beta-HfNI
functional: r2SCAN
volume: 21.4 Å³ per atom

Cu₃Sb (space group P4/nmm)
functional: r2SCAN
density: 7.78 g/cm³
energy above competing phases: 84 meV/atom
cohesive energy: 3.47 eV/atom
states at Fermi level: 0.29 per eV per atom

Ca₂Ta₂O₇ (space group P2₁)
functional: HSE06
calculated least direct gap: 4.94 eV

Y₂CClF (space group R3m)
functional: r2SCAN+rVV10
volume: 18.1 Å³ per atom

MoBe2 (space group I4/mmm)
functional: r2SCAN, from the Fermi surface
mean plasma frequency: 5.93 eV

CaYO2 (space group P4/mmm)
functional: PBEsol
volume: 13.4 Å³ per atom

CoHPO₃·H₂O (space group Pnma)
functional: r2SCAN+U+rVV10
exfoliation energy: 14.8 meV/Å²

Mg₉In₂N₈ (space group C2)
functional: r2SCAN
bulk modulus: 113 GPa

Sr₁₀(O₂)(PO₄)₆ (space group P3̄)
functional: derived from HSE06, and from the study of self-trapping (r2SCAN, with the carrier's self-interaction removed)
calculated band gap less the depth of the self-trapped hole's level: 1.52 eV

HgZn₃Te₄ (space group I4̄2m)
functional: DD-r2SCANH with spin-orbit coupling
calculated band gap: 1.40 eV

Li₃SbSe₄ (space group Pmn2₁)
functional: r2SCAN+rVV10
energy of formation: -0.88 eV per atom

KSnSiP₂ (space group C2/m)
functional: r2SCAN+rVV10
volume: 27.3 Å³ per atom

Hf₃CTe (space group Cmcm)
functional: r2SCAN
bulk modulus: 140 GPa

Nd₃Ni₆Si₂ (space group Im3̄m)
functional: r2SCAN
energy of formation: -0.52 eV per atom

Cs₂K₂MgIn₂As₄ (space group Pccm)
functional: r2SCAN+rVV10
mean surface energy of the equilibrium shape: 0.22 J/m²
share of the equilibrium shape on its main form of face: 48 %
flatness of the equilibrium shape: 1.17
elongation of the equilibrium shape: 3.01
formation energy of a 5 nm particle: -0.583 eV per atom

Sc₆C₃Sb₂HF (space group P3m1)
functional: r2SCAN
density: 4.70 g/cm³
energy above competing phases: 20 meV/atom
cohesive energy: 5.44 eV/atom
states at Fermi level: 0.23 per eV per atom

In8SeS5Cl6 (space group P31m)
functional: r2SCAN+rVV10
net moment: 0.00 μB per atom

Sc3Ga5O12 (space group P21/m)
functional: HSE06
net moment: 0.00 μB per atom

TaNb₂O₇F (space group Pmmn)
functional: HSE06
calculated least direct gap: 4.69 eV

Mg₂SeS (space group P6̄m2)
functional: r2SCAN+rVV10
shear modulus: 43 GPa
Young's modulus: 108 GPa

Hf3GeSi2O12 (space group C2/c)
functional: HSE06
calculated band gap: 6.49 eV

BaPdSi (space group P2₁3)
functional: r2SCAN
energy of formation: -0.80 eV per atom

Zn₂Sn₂As₃N (space group C2)
functional: r2SCAN
bulk modulus: 75 GPa

Al₃MoO₆ (space group R3̄)
functional: r2SCAN+U
shear modulus: 137 GPa
Young's modulus: 345 GPa